First-principles data

Task: estimate the DFT-LDA result for intermetallic TiMnPd6 (P4/mmm, tetragonal).
Answer: lowest zone-center optical phonon frequency (negative if imaginary) 109.1 cm^-1

Q: What does SevenNet-0 (machine-learned potential) give for the potassium calcium niobium oxide KCaNb2O6 (Cmmm, orthorhombic)?
A: The lowest zone-center optical phonon frequency (negative if imaginary) is -84.42 cm^-1.